Simulation summary

At the r2SCAN+rVV10 level, the reaction B-O + NH3 → B-NH2 + H-O of one molecule with one B-O bond in borosilicate glass (Si30B8O72 model, Si:B = 15:4) (at one 1.37 Å bond picked for a low transition state, with the attacked B bonded to 3 O, and the leaving O to 1 B and 1 Si at an angle of 124° to the bond, before the molecule comes) (remark: the glass is a bond-switching model) shows a Bader charge of the attacked B of 2.43 e and a Bader charge of the leaving O of -1.62 e. At the r2SCAN+rVV10 level, the reaction B-N + H2 → B-H + H-N of one molecule with one B-N bond in sp²-bonded amorphous BN (single representative site, r(B–N) = 1.46 Å, 3 N on the target B, 3 B on the leaving N, angles to the bond 119°/129°, before the molecule is introduced) (remark: the glass is a bond-switching model) shows a Bader charge of the attacked B of 2.26 e and a Bader charge of the leaving N of -2.28 e.